First-principles data

formula; symmetry; functional; electronic density of states near the Fermi level (within about 0.2 eV) [states/eV per atom]
AuAgBa2As2; P-6m2; WC; 0.048